Computed values

When the etch step (*O)2SiF2 + COF2(g) → (*O)SiF3 + *OCOF (COF2 breaking the Si-O back bond; once the site has reacted with 1 HF) on low-cristobalite SiO2(101) carrying 4.9 single silanol (≡Si–OH) sites per nm² (periodic slab with a lateral area of 1.63 nm²) is calculated with r2SCAN+rVV10, the new Si-F bond length in the product is 1.57 angstrom and the new O-C bond length in the product is 1.33 angstrom.

We ran ωB97X-D3(BJ) on the gas-phase silylation Si(CH3)3(N(CH3)2) + SiH4 → CH3N(CH3)Si(CH3)2SiH3 + CH4 and found that its ΔS‡ (298 K, 1 bar, singlet path, vs. separated reactants) is -156.4 J/(mol K) and its ΔZPE‡ (singlet, relative to separated reactants) is 1.9 kJ/mol.

We ran r2SCAN on r2SCAN+rVV10 geometries on a surface O atom (bonded to 3 Ru, and to Zr of the adsorbate; 0.1 Å above the adsorbate-free surface's top heavy atom) beside intact adsorbed Zr(NMe2)4 on (2×2)-O_hcp/Ru(0001) at θ_O = 0.25 (θ = 0.99 nm⁻²) and found that its atoms-in-molecules (AIM) charge on O in the ground state is -1.03 e and its Q_Bader of O (final state, incl. core-hole charge) is -0.73 e.

We ran r2SCAN on HSE06 geometries on As on Si's site next to interstitial F in diamond cubic Si (space group Fd-3m) (charge +1, spin 1/2, about Cs symmetry, nucleus: Si with 4 Si at 2.35 to 2.36 Å, 4.4 Å from the atom with the most spin) (remark: this charge is never the stable one; probably depends on the cell's size) and found that its net unpaired spin inside the atomic Voronoi polyhedron is 0.003 electrons.

When a bilayer of MoSSe (Se-Mo-S from the bottom) on MoSSe (S-Mo-Se from the bottom) midway between AbA BaB and AbA CbC stacking (stacking sequence read from the bottom up, capital letters denote anions) is calculated with rev-vdW-DF2 (remark: not checked against measurements; sensitive to the choice of valence shells), the relative energy with respect to AbA BaB stacking is 26.86 meV per unit cell and the vdW gap d_vdW (atomic plane to atomic plane) is 3.355 angstrom.

When one Mg atom on free-standing graphene with a single C vacancy whose 3 rim atoms are replaced by N is calculated with rev-vdW-DF2 on r2SCAN+rVV10 geometries (remark: not checked against measurements; leaving the opening costs more), the energy barrier for passing through the monolayer from the landing site is 2.11 eV.

We ran r2SCAN+rVV10 on a wurtzite Al0.67Sc0.33N(0001) film sandwiched between two Cu(111) electrodes under short-circuit boundary conditions (single-domain ordered alloy film of 8 cation planes, less abundant cation in zigzag chains, atomically sharp contacts to fcc copper strained to the film, first plane at the interface P points away from) (remark: not checked against measurements) and found that its N(EF) in cation plane 7 is 0.0090 per eV per cation and its N(EF) in cation plane 8 is 0.042 per eV per cation.

When a Ga atom (bonded to 4 O at 1.82 to 1.93 Å) in low-density amorphous InGaZnO4 (5.24 g/cm³) (sample 3, generated by quenching, no defect introduced) is calculated with HSE06 on r2SCAN geometries (remark: such values missed their lab check; a learned potential made the glass), the quadrupole interaction constant C_Q of the ⁷¹Ga nucleus is 25.4 MHz.

When a Ta-for-Sn substitution in rutile SnO2 (defect charge +1, conc. 1E20 cm-3, temp. 300 K, relaxation-time approx., w/o free-carrier scattering) is calculated with HSE06 (partly with r2SCAN force constants) + T-matrix and Boltzmann transport (remark: the same calculation in r2SCAN missed its lab check on dopants that give free carriers; the defect's scattering is probably a little low), the phonon frequency f_50 at 50% of the accumulated κph is 2.8 THz and the phonon mean free path at 50% cumulative thermal conductivity is 73 nm.

When near-interfacial V_O in an amorphous Al2O3/SiO2 bilayer, both layers amorphous (a-Al2O3 side, 2.6 Å from interface 1, site with 3 Al nearest neighbors) is calculated with r²SCAN (remark: one site in one model; the same calculation in HSE06 missed its lab check), the effective Hubbard correlation energy U of the defect at charge 0 is 1.94 eV.

When electron-impact ion-pair formation from gas-phase RhBr(CO) producing RhBr⁻ and CO⁺ is calculated with B2GP-PLYP-D3(BJ)//ωB97X-D3(BJ) (remark: not checked against measurements), the thermochemical onset at 0 K is 14.29 eV.

We ran PBE0-D3(BJ)//ωB97X-D3(BJ) on the gas-phase dissociative electron attachment e⁻ + Nb(NtBu)Cl2 → Nb(NtBu)Cl⁻ + Cl (remark: not checked against measurements; a ground state's spin is unsure) and found that its thermochemical onset at 0 K is 3.46 eV.

We ran r2SCAN-D4/SMD//B3LYP-D4 on Ge-Si bond oxidation in an aqueous medium with HO2⁻ as the oxidant (SiGe represented by a GeH2(SiH3)-SiH3 cluster) (microsolvated by 3 additional H2O, c(etchant) = 1 mol/L, oxidation in multiple steps) (remark: this method missed its lab check; ωB97M-V's barriers for Ge and SiGe are far above those from measured etch rates) and found that its largest free energy barrier at 25 °C measured from the reactants or any preceding minimum is 34.1 kJ/mol and its log10 of the Eyring rate constant per bond (s⁻¹) at 25 °C and 1 M etchant is 6.8.

When the reaction Ti(CH3)2Cp2* + H* → Ti(CH3)2(Cp)* + CpH* on Si-terminated C54-TiSi2(111) is calculated with r2SCAN+rVV10//rev-vdW-DF2 (remark: this method puts whole depositions too far uphill), the energy of reaction with all species adsorbed separately is 0.21 eV.

We ran scalar-relativistic Hartree-Fock on the S + Sb system (two neutral atoms in free space) (energies in the center-of-mass system, classical scattering by the repulsive branch of the lowest state identified) (remark: not checked against measurements) and found that its momentum-transfer cross section at 100 eV is 4.40 Å², its momentum-transfer cross section at 300 eV is 2.58 Å², its momentum-transfer cross section at 1000 eV is 1.34 Å² and its momentum-transfer cross section at 3000 eV is 0.641 Å².

We ran harmonic transition-state theory on rev-vdW-DF2 on the surface reaction SiF2* → SiF* + F* on the Si-terminated MnP-type RhSi(011) surface (axes b < a < c) (remark: this method missed its lab check on barriers) and found that its log₁₀ of the forward rate constant kf (s⁻¹) at 200 °C is 7.6, its log₁₀ of the forward rate constant kf (s⁻¹) at 300 °C is 8.4, its log₁₀ of the forward rate constant kf (s⁻¹) at 400 °C is 9.1, its lg(k_rev/s⁻¹) at 300 °C, site-normalised, unit coverages is 9.3 and its log10 of the reaction probability per gas-surface collision at 300 °C is 0.0.

When Cu–N2 bond cleavage in gas-phase Cu(N2) is calculated with CCSD(T)//ωB97X-D3(BJ) (remark: not checked against measurements), the BDE(0 K) is 0.01 eV.

We ran r2SCAN + T-matrix and Boltzmann transport on a Ru-for-Al substitution in wurtzite AlN (space group P6_3mc, #186) (+1 charge state, excluding phonon scattering by free carriers, isotropic average) (remark: this method missed its lab check on dopants that give free carriers; the defect's scattering is probably a little low) and found that its defect concentration at which κ_latt(300 K) is 10% below its defect-free value is 2.5e+18 cm⁻³ and its defect concentration at which κ_latt(300 K) is 50% below its defect-free value is 5e+19 cm⁻³.

We ran TASK on r2SCAN geometries on InGaZnO4 (R3m) doped with hafnium to 7.7×10²⁰ atoms/cm³ (6.25% of the indium sites) (crystal with Ga and Zn in separate layers, periodic array of neutral dopants, at the undoped r2SCAN lattice, site symmetry 3m, no spin-orbit coupling) (remark: not checked against measurements; another form is close in energy, and other methods may prefer it) and found that its penetration of the Fermi level into the rigid conduction band of the undoped host filled with as many electrons is 0.918 eV and its DOS(EF) of the pristine host under equivalent rigid-band electron doping is 1.5e+21 per eV per cm³.

We ran binary-encounter-Bethe (BEB) theory on Hartree-Fock orbitals with an ωB97M-V threshold on gaseous CrO2Cl2 (name: dichlorodioxochromium) (remark: not checked against measurements; its ionization threshold is unsure; Hartree-Fock's electronic state may differ from DFT's) and found that its electron-impact TICS at 200 eV is 8.79 Å², its electron-impact TICS at 500 eV is 5.43 Å² and its electron-impact TICS at 1000 eV is 3.37 Å².

When the polar Pca2₁ phase of HfO2 with 3.12 cat.% Mg and compensating vacancies on 1.56% of O sites (biaxially strained (+1%) (111) film, one Hf31MgO63 special quasi-random supercell, monodomain state, direction 1 the long axis and direction 3 the polar axis, with P measured from fluorite) is calculated with r²SCAN (remark: not checked against measurements), the piezoelectric coefficient e33 is -1.18 C/m², the piezoelectric coefficient e31 is -2.19 C/m², the piezoelectric coefficient e32 is -1.52 C/m², the piezoelectric coefficient e15 is -0.38 C/m² and the piezoelectric coefficient e24 is 0.56 C/m².

We ran transition-state theory on r2SCAN+rVV10 on the reaction MoCl5 → MoCl4* + Cl* at a full inhibitor layer of butylphosphonic acid (bound by BuPO3H2 + OH* → PC4H10O3* + H2O; 1.4 per nm²) on amorphous WO3 with 4.1 OH per nm² (a model of tungsten's native oxide) (1.46 nm² cell, gas at 10 Pa) (remark: not checked against measurements; from a constrained structure, not a true saddle; one patch of a glass that a learned potential made; with estimated vibrations) and found that its log10(ν / s⁻¹) of the reaction out of the adsorbed state at 400 °C is 13.2 and its base-10 logarithm of the unimolecular rate constant from the adsorbed state in s⁻¹ at 400 °C is 10.9.

When the nearest metal to an H on metal at interstitial H (charge -1) in amorphous mixed oxide of indium, gallium and zinc in the atomic proportions 2:1:1 is calculated with r2SCAN ΔSCF (remark: not checked against measurements; a learned potential made the glass; without the cell's charged background, about 0.2 eV higher per unit of positive charge; some sites include a lasting rearrangement of the glass; most sites probably have a lower form), the In 3d BE shift vs. the defect-free film's In mean (lowest of 10 In sites) is -0.51 eV, the maximum ΔEB(In 3d) over 10 In-occupied sites, referenced to the mean for In in the defect-free film is 0.31 eV, the site-averaged indium 3d core-electron binding energy shift (ΔCEBE) for the 3 sites bonded to 4 oxygen and 1 hydrogen atoms, relative to the indium mean in the defect-free film is -0.30 eV, the site-averaged indium 3d core-electron binding energy shift (ΔCEBE) for the 6 sites bonded to 5 oxygen and 1 hydrogen atoms, relative to the indium mean in the defect-free film is -0.16 eV, the Zn 2p BE shift vs. the defect-free film's Zn mean (average of 10 Zn sites) is -0.09 eV and the Zn 2p BE shift vs. the defect-free film's Zn mean (lowest of 10 Zn sites) is -0.52 eV.

We ran transition-state theory on r2SCAN+rVV10 on the reaction [CHO2]* + Mo(CO)6 → [CHO2]Mo(CO)5* + CO at a full inhibitor layer of HCOOH (bound by HCOOH → CHO2* + ½ H2; 7.2 per nm²), less one molecule per cell, on clean (110) facet of Mo (1.54 nm² supercell, gas pressure 10 Pa) (remark: not checked against measurements; with estimated vibrations) and found that its log10 of the site-normalised net rate (s⁻¹) at 150 °C, parallel reactions not considered is -10.3, its log10 of the site-normalised net rate (s⁻¹) at 250 °C, parallel reactions not considered is -8.7 and its log10 of the site-normalised net rate (s⁻¹) at 350 °C, parallel reactions not considered is -7.6.

We ran scalar-relativistic MP2 on the Ba + La system (two neutral atoms in free space) (lowest state found, E(AB) − E(A) − E(B)) (remark: not checked against measurements) and found that its interatomic potential energy U(r) at r = 2.6 Å is 0.444 eV and its interatomic potential energy U(r) at r = 2.8 Å is -0.090 eV.

When Ir(CH2CHCHCH2)Cp adsorbed on Ir(111) is calculated with optB88-vdW//rev-vdW-DF2 (remark: the same calculation in rev-vdW-DF2 missed its lab check), the formation energy (against Ir(CH2CHCHCH2)Cp(g)) is -1.06 eV and the E_form (ref. Ir(s), CH4(g), H2(g)) is 10.33 eV.

When wurtzite Ga0.75Sc0.25N with B on 2.08% of the cation sites (stress-free, one quasi-random Ga35Sc12BN48 cell) is calculated with LDA (remark: not checked against measurements), the longitudinal bulk acoustic wave velocity along the c axis, open circuit is 7.28 km/s.

We ran ωB97X-D3(BJ) on the gas-phase oxidative insertion of Rh(cod)(acac) into SiH2Cl2 to form RhH(SiHCl2)(cod)(acac) (acac: acetylacetonate, cod: 1,5-cyclooctadiene) and found that its ΔS‡ (298 K, 1 bar, singlet path, vs. separated reactants) is -185.1 J/(mol K) and its ΔZPE‡ (singlet, relative to separated reactants) is 4.4 kJ/mol.

When a C atom (bonded to 3 H and N; one of 6 alike) of intact adsorbed Al(NMe2)3 on amorphous Al2O3 with 7.2 OH per nm² (coverage 0.90 per nm²) is calculated with HSE06 ΔSCF on r2SCAN+rVV10 geometries (remark: its lab check passed, but had no case like this; one small patch, and a learned potential made the glass; the surface is metastable, as it has a lower form; at best metastable, as a reacted form is lower; a bond of the surface opens), the C 1s binding energy (referenced to the vacuum level of the adsorbate-free surface, calibrated to one measured line) is 290.73 eV.

When the gas-phase dissociative electron attachment e⁻ + Rh(C4H6) → Rh⁻ + 1,3-C4H6 (ligand: butadiene) is calculated with ωB97M-V//ωB97X-D3(BJ) (remark: not checked against measurements; an atom's spin-orbit lowering may be too small), the thermochemical onset at 0 K is 1.09 eV.

When the breaking of the Si-N bond of the SiN_x model cluster Si(NH2)(OH)2-NH2 by the HF/H3O⁺ pair in water (3 more waters included explicitly, 1 mol dm⁻³ etchant with its components already associated, proceeds associatively, not by the lowest path found) is calculated with PBE0-D3(BJ)/SMD//B3LYP-D4 (remark: this method missed its lab check; ωB97M-V's Si-N barriers are far below those from measured etch rates), the largest free energy barrier at 25 °C measured from the reactants or any preceding minimum is 48.4 kJ/mol.

We ran HSE on Si on N's site in wurtzite GaN (space group P63mc) (remark: not checked against measurements) and found that its ZPL (h⁺ capture at q = -1) is 1.73 eV, its Franck–Condon shift for hole capture at charge -1 is 0.49 eV, its ⟨ħω⟩ (h⁺ capture, initial q = -1) is 63 meV, its lower bound on the Huang–Rhys factor S for hole capture in charge state -1 is 7.8, its classical hole capture barrier from the configuration coordinate diagram (initial charge -1) is 0.79 eV and its luminescence peak if a centre of charge -1 captures a hole radiatively is 1.24 eV.